Simulation summary

r²SCAN+rVV10 run on alpha-bismuth selenide, tin on the selenium site, Wyckoff 6c, CN = 3 (Bi), d_avg = 2.85 Å (remark: this charge state isn't settled) finished: m_loc(Sn), q = +3, PAW-sphere projection = 0.08 μ_B, m_loc(Sn), q = -1, PAW-sphere projection = 0.16 μ_B
r²SCAN+rVV10 run on Ge4SeS3 in P-1, Sn on S's site, an ordered alloy, on the 2i site with 3 Ge neighbours at a mean 2.43 Å (remark: this charge state isn't settled) finished: m_loc(Sn), q = +3, PAW-sphere projection = 0.10 μ_B, m_loc(Sn), q = +1, PAW-sphere projection = 0.13 μ_B, m_loc(Sn), q = -1, PAW-sphere projection = 0.19 μ_B
r²SCAN run on tetragonal zirconium silicate in I4₁/amd, tin on the silicon site (remark: the spin is unsure; this charge state isn't settled) finished: m_loc(Sn), q = +3, PAW-sphere projection = 0.00 μ_B